DFT results

* Rb6Na2Au4Bi3Sb (space group Cm, No. 8): DFT-PBEsol formation energy -0.37 eV/atom
* CrMn2Ga(110) slab (space group P4/mmm, No. 123), 4.0 Å thick film: DFT-r2SCAN net magnetic moment 3.12 μB/atom
* CoCu2Al(010) slab (space group C2/m, No. 12), 4.0 Å thick film: DFT-HSE06 work function 4.29 eV
* hexagonal BN: rMGGAC computed band gap 5.20 eV; vs lab value: band gap 5.97 eV (hexagonal, bulk)
* InSn2Sb3 (space group I4/mmm, No. 139), Se at the Sb position (SeSb) (next to 1 In and 5 Sn), 1 in every 15 substituted: DFT-PBEsol (remark: doubtful) density of states within about 0.4 eV of the Fermi level 0.464 states/eV per atom
* Hf2ZrNbN4 (space group R-3m): DFT-HSE06 (remark: doubtful: it includes the strain energy of another functional's geometry) formation energy -1.62 eV/atom
* TaMo7 (space group R-3m, No. 166), W at the Mo position (WMo) (site 2 of 4), 1 in every 28 substituted: vdW-DF-cx (remark: doubtful: it includes the strain energy of another functional's geometry) substitution energy 0.01 eV
* BaAgBiSe3 (space group P21/m, No. 11): r²SCAN+D3(BJ)+SOC (remark: doubtful: it includes the strain energy of another functional's geometry) formation energy -0.98 eV/atom
* ZrTi2Fe3 (space group P4/mmm, No. 123), Cu at the Fe position (CuFe) (next to 6 Fe, 4 Ti and 4 Zr), 1 in every 12 substituted: DFT-r2SCAN lattice constant a 3.006 Å, lattice constant c 9.154 Å, mean distance from the doped site to its 14 nearest neighbours 2.833 Å, change in volume per atom 0.820 %
* P2Se (space group P21/m, No. 11), S at the P position (SP) (next to 3 P), 1 in every 16 substituted: r²SCAN+D3(BJ) lattice constant a 5.353 Å, lattice constant b 3.368 Å, lattice constant c 7.436 Å, mean distance from the doped site to its 3 nearest neighbours 2.427 Å, change in volume per atom 0.804 %
* Ir2NiGe4, (001) film, about 11 Å thick (on the ordered crystal's own axes), with Co for the outermost Ir: DFT-PBEsol work function 4.60 eV
* Zn2WO4(001) slab (space group C2/c, No. 15), 6.5 Å thick film: PET-MAD-S 1.6 (machine-learned potential) (remark: doubtful: the cells may differ in a second way, such as a distortion that only some of them made, so their differences needn't come from the stated change) surface energy 0.75 J/m2
* Mo2PtC (space group P-3m1, No. 164), B at the C position (BC), 1 in every 9 substituted: r²SCAN+SOC (remark: doubtful: it includes the strain energy of another functional's geometry) substitution energy -0.13 eV
* Sc6IrO12 (space group R-3), neutral Ir-on-Sc antisite, 38-atom cell: DFT-PBEsol net spin moment of the cell 6 μB, largest spin moment on one atom 0.995 μB
* layered perovskite Sr2RuO4 (space group I4/mmm, No. 139), Sb at the Ru position (SbRu), 1 in every 5 substituted: PBEsol+DMFT largest lasting moment of a d shell in the paramagnet 0.842 μB, largest instantaneous moment of a d shell 1.661 μB
* ordered ScTe0.125Se0.875 (space group C2/m, No. 12): DFT-PBEsol density of states within about 0.4 eV of the Fermi level 0.536 states/eV per atom, energy of mixing from ScTe and ScSe in the P63/mmc structure 24.53 meV/atom
* AgCu19 (space group P-1, No. 2): DFT-r2SCAN density of states within about 0.4 eV of the Fermi level 0.281 states/eV per atom
* Ag7Sn3 (space group C2/m): DFT-r2SCAN volume 19.4 Å³/atom
* ordered Cd0.75Zn0.25Se0.25Te0.75 (space group Pmm2, No. 25): DFT-HSE06 computed widest gap near the Fermi level 1.501 eV, computed gap between filled and empty levels 1.501 eV
* CaAg2Sn(100) slab (space group Pmmn, No. 59), 12.2 Å thick film: HISS computed band gap 0.00 eV
* ordered Cd0.2Zn0.8O(100) slab (space group I-4, No. 82), 3.7 Å thick film: WC ionization energy 6.10 eV
* HfRh6Al5 (space group C2/m, No. 12), neutral missing Al atom (VAl) (site 2 of 3), simulation box of 36 atoms: DFT-r2SCAN density of states within about 0.4 eV of the Fermi level 0.277 states/eV per atom
* SnSSe (space group F-43m), (001) surface, 10.6 Å film: HISS electron affinity 5.02 eV
* La2NiPtO6 (space group C2/m, No. 12), Ga at the Ni position (GaNi), 1 in every 4 substituted: SOGGA (remark: not the ground state) computed widest gap near the Fermi level 0.394 eV, computed gap between filled and empty levels 0.000 eV
* CsCl-type LaAg(110) slab (space group Pm-3m, No. 221), 10.6 Å thick film: r²SCAN+SOC work function 2.87 eV
* RbLaS2(11-20) slab (space group R-3m, No. 166), 4.3 Å thick film: DFT-HSE06 ionization energy 5.37 eV
* Cs3Cl2Br(11-20) slab (space group P-3m1, No. 164), 12.4 Å thick film: HISS computed smallest direct gap 5.408 eV
* Fe5Ge3 (space group Im-3m, No. 229): LDA (VWN) net magnetic moment 0.47 μB/atom; vs lab value: Fe5Ge3 (B8_2, P63/mmc): saturation moment per atom 1 μB (0 K)
* CuO(100) slab (space group I4/m, No. 87), 10.3 Å thick film: DFT-PBEsol surface energy 0.55 J/m2
* Ti2TaRu3(010) slab (space group Cmmm, No. 65), 19.5 Å thick film: DFT-r2SCAN mean distance to the nearest neighbour 2.639 Å, distance between the film's outermost nuclei 17.76 Å, shortest distance between two atoms 2.532 Å
* YScInAl(110) slab (space group F-43m, No. 216), 7.5 Å thick film: DFT-HSE06 density of states within about 0.2 eV of the Fermi level 0.758 states/eV per atom
* Hf3ZrIn3 (space group P63/m), (0001) surface, 5.0 Å film: HISS computed band gap 0.00 eV